First-principles data

We ran HSE06 at r²SCAN's lattice on the Sc–Si complex (ScHf–SiHf) in baddeleyite-type HfO2 (charge -2, C1 symmetry, local vibrational mode: the highest of 2, mainly a stretch of O-Si) (remark: its lab check passed, but had no case like this) and found that its harmonic wavenumber is 907 1/cm.
When the band of the N-H stretch of weakly hydrogen-bonded NH bonded to three Ga (one mode per cell) at the reacting site after the step N-H* + SiMe3(NMe2) → N-SiMe3* + HNMe2 on GaN(10-10) fully covered with Ga–NH2 and N–H groups (one adsorbate per top-layer Ga or N) (1.0 nm² cell) is calculated with DFT-PBEsol (remark: another conformer than in r2SCAN+rVV10; the product may have lower forms), the harmonic wavenumber is 3269 1/cm.